First-principles data

1. amorphous HfO<sub>2</sub> bearing 6.7 fluorine atoms per square nanometer, reaction Mo(CO)6 → Mo(CO)5* + CO, 1.19 nm² periodic slab, gas held at 10 Pa: transition-state theory on HSE06-D3(BJ)//r2SCAN+rVV10 (remark: r2SCAN+rVV10 missed its lab check on sticking probabilities; includes a rearrangement of the surface; one patch of a glass that a learned potential made; the slab has a lower form) common logarithm of the net per-site reaction rate in s⁻¹ at 150 °C, competition from other reactions ignored -7.2, common logarithm of the net per-site reaction rate in s⁻¹ at 250 °C, competition from other reactions ignored -6.0, common logarithm of the net per-site reaction rate in s⁻¹ at 350 °C, competition from other reactions ignored -5.1, common logarithm of the net per-site reaction rate in s⁻¹ at 450 °C, competition from other reactions ignored -4.5
2. clean TiN(100), reaction [C2H5S]* + Ru(EtCp)2 → EtCp* + [C2H5S]Ru(EtCp) (Ru(EtCp)2 = bis(ethylcyclopentadienyl)ruthenium) at a full inhibitor layer of ethanethiol (bound by EtSH → C2H5S* + ½ H2; 5.0 per nm²), less one molecule per cell,, supercell area of 1.78 nm²: r2SCAN+rVV10 (remark: not checked against measurements; from a constrained structure, not a true saddle) E<sub>TS</sub> relative to the separated reactants 1.44 eV, activation barrier from the adsorbed state 2.41 eV